Simulation summary

Within DFT (r2SCAN), Ge substituting for Al in Au8Ag3Al2 (Cmmm) (1 in 4) is found to have an a of 7.677 Å, a b lattice parameter of 15.14 Å, a length of lattice vector c of 4.171 Å, a ⟨d⟩ from the doped site to its 8 NNs of 2.641 Å and a ΔV$_{atom}$/V$_{atom}$ of 1.373 %.
ordered PbS$_{0.125}$Se$_{0.875}$ (Pmmm) was studied in DFT (r2SCAN), where its a equals 4.348 Å, its b lattice parameter equals 8.699 Å and its length of lattice vector c equals 12.33 Å.